Computed values

ωB97X-D3(BJ) predicts that the gas-phase RuF₅ + SiH₃ abstraction product complex before separation into RuF₄ and SiH₃F (quintet) has a distance between the Ru and F atoms whose bond is broken in the reaction of 2.36 Å, a MBO(Ru–F) for the bond broken during the reaction of 0.17, a r_Si–F (bond formed during the reaction) of 1.65 Å and a Si-F Mayer bond order (bond formed by the reaction) of 0.84.

r²SCAN+rVV10 predicts that the reaction C3H10NSi* + H2 → C3H11NSi + H* at a full inhibitor layer of hexamethyldisilazane (bound by SiMe3(NHSiMe3) → SiC3H10N* + SiC3H9*; 1.3 per nm²) on bare Mo(110) slab (simulation cell cross-section 1.54 nm²) (remark: this method missed its lab check on layers' densities and losses; a barrierless path may exist; a higher saddle may lie on the way) has a TS energy relative to separated reactants of 0.19 eV and a largest barrier from a minimum on the path itself of 1.90 eV.

HSE06-D3(BJ)//r²SCAN+rVV10 predicts that the reaction [C2F3O2]* + MoO2Cl2 → Cl* + [C2F3O2]MoO2Cl at a full inhibitor layer of CF3COOH (bound by CF3COOH + NH2* → C2O2F3* + NH3; 3.4 per nm²) on amorphous Si₃N₄ surface with 4.3 NH₂ nm⁻² and 4.3 NH nm⁻² (simulation cell cross-section 1.16 nm²) (remark: not checked against measurements; its edge-sharing tetrahedra may be unusually reactive; one patch of a glass that a learned potential made; the slab has a lower form) has a TS energy relative to separated reactants of 1.27 eV, an activation energy Ea referenced to the adsorbed state of 2.11 eV, a reaction energy to the adsorbed products, relative to the separated reactants of 0.14 eV and a ΔEr for non-interacting reactants going to non-interacting products of 0.65 eV.

detailed balance with unit sticking on optB88-vdW//rev-vdW-DF2 predicts that AlH₂I/RuAl(100) (Al-terminated) (remark: the same calculation in rev-vdW-DF2 missed its lab check on binding energies) has a log10(kd/s⁻¹) for desorption at 200 °C of -8.8, a log10(kd/s⁻¹) for desorption at 300 °C of -4.2 and a log10(kd/s⁻¹) for desorption at 400 °C of -1.0.

scalar-relativistic LDA predicts that a free pair of neutral nitrogen and cobalt atoms (collision treated classically, repulsive wall only, lowest state found, as a function of relative translational energy) (remark: not checked against measurements) has a momentum-transport cross section for collisions at 100 eV of 1.80 Å², a momentum-transport cross section for collisions at 300 eV of 1.09 Å², a momentum-transport cross section for collisions at 1000 eV of 0.547 Å² and a momentum-transport cross section for collisions at 3000 eV of 0.231 Å².

ωB97M(2)//PBE0-D3(BJ) gives the gas-phase reaction Ge(NiPr2)4 → Ge(NHiPr)(NiPr2)3 + propene (remark: not checked against measurements) a single-step barrier height in enthalpy at 298 K of 263.1 kJ/mol.

ωB97M-V//ωB97X-D3(BJ) predicts that gaseous GeH2Ph (name: dihydrido(phenyl)germanium) has a ΔE for cation relaxation from the neutral equilibrium structure of -0.79 eV and a ΔE_relax (anion, neutral geometry → anion geometry) of -0.57 eV.

RPBE ΔSCF on r²SCAN+rVV10 geometries gives a C atom (bonded to H, C and N; the higher in binding energy of 2 such) of gaseous imidazole (isolated molecule) an EB(C 1s) (E_vac = 0, calibrated to one experimental line) of 291.18 eV and a C 1s XPS peak shift in binding energy, referenced to C with 4 bonded H neighbours in CH₄ vapour of 0.34 eV.

r²SCAN+rVV10 gives the etch step *ReCl3 + *Cl → ReCl4(g) (the Re is an adatom, and takes Cl from the terrace) on Re(0001) at a terrace loading of 1.0 Cl/nm² (1.05 nm^2 surface supercell) (remark: not checked against measurements; a higher saddle may lie on the way) an Ea of 0.81 eV and a reverse barrier height referenced to the adsorbed products of 0.22 eV.

PBE0-D3(BJ)/SMD//B3LYP-D4 gives the aqueous cleavage of the Si-Br bond of SiH2(SiH3)-Br (a cluster model of silicon after a halogen's etch) by water (3 further explicit waters, in pure water, associative path) (remark: this method missed its lab check; rough, as its top isn't a saddle) an effective activation Gibbs energy at 25 °C (maximum rise above the lowest preceding minimum, reactants included) of 24.9 kJ/mol and a common logarithm of the transition-state theory (TST) rate per bond per second in pure water at 25 °C of 8.4.

PBEsol + defect scattering theory gives Cl on Ni's site in Ni2Si in Pnma (the 4c Ni site whose nearest neighbor is Si at 2.32 Å) (remark: not checked against measurements) an isotropic average of the dilute-limit defect resistivity per at.% of 34.4 μΩ cm per at.%.

rev-vdW-DF2 gives the reaction cyclo[CH2CH2CH2CH2CHCH]* → cyclo[CH2CH2CH2CHCHCH]* + H* on Ir(211) (remark: this method missed its lab check) an activation barrier relative to the adsorbed reactant of 0.17 eV and a transition-state energy referenced to the vapour-phase reactant of -1.92 eV.

RPBE gives Cu substituting for Al at the coincidence interface of Al-terminated θ-CuAl2(001) with O-terminated α-quartz SiO2(0001) (antisite areal density 1/1.08 nm⁻², 3:5 coincidence-site supercell, twisted by 15°, with 3.5% and -0.4% strain on SiO₂) (remark: the same calculation in r2SCAN missed its lab check; an idealized interface, with no sites tried inside the SiO2; the partner has distorted; a lower structure may exist; the conductor would break within itself first; the fracture surfaces are metastable; the bare oxygen-rich face may have a lower form) a Rice–Wang strengthening energy per antisite atom on the CuAl₂ fracture surface (positive if strengthening, negative if embrittling) of 0.19 eV.

transition-state theory on HSE06-D3(BJ)//r²SCAN+rVV10 predicts that dichlorobis(cyclopentadienyl)hafnium adsorbed on a full inhibitor layer of acetic acid (bound by AcOH + OH* → C2H3O2* + H2O; 6.7 per nm²) on non-crystalline HfO₂ with 6.7 surface OH groups per square nanometer (1.19 nm² supercell, gas pressure 10 Pa) (remark: not checked against measurements; one patch of a glass that a learned potential made; with estimated vibrations) has a common logarithm of the fraction of sites occupied by the intact molecule at equilibrium at 250 °C, disregarding reactions of -5.2.

ωB97X-D3(BJ) gives the vapor-phase conversion of PtCl₂(CO)₂ into PtH(OH)Cl₂(CO)₂ via H₂O oxidative addition an activation entropy at 298 K and 1 bar relative to the separated reactants on the singlet surface of -140.9 J/(mol K) and a ZPE contribution to ΔH‡ relative to the separated reactants on the singlet surface of -1.9 kJ/mol.

rev-vdW-DF2//r²SCAN+rVV10 predicts that the removal of one surface atom as CuO(g) on copper (110) surface, bare before adsorption, with 1.4 × 10¹⁴ O atoms/cm² adsorbed (0.72 nm^2 surface supercell) (remark: not checked against measurements; an upper bound) has a removal energy at the easiest site found, with any ligands taken from the surface of 5.16 eV.